With rev-vdW-DF2, we obtain for RhPd5 in P4/mmm (-3% biaxial strain in the (100) plane) a DOS within ~0.2 eV of E$_F$ of 1.893 states/eV per atom, an E$_{strained}$ − E$_{unstrained}$ of 22.71 meV atom⁻¹ and a direction-averaged in-plane stress σ$_{ip}$ (positive for tension) of -7.941 GPa. Calculations on PbCuY$_3$S$_7$ in P6$_3$, #173 with r²SCANh yield a calculated minimum vertical band gap of 1.489 eV.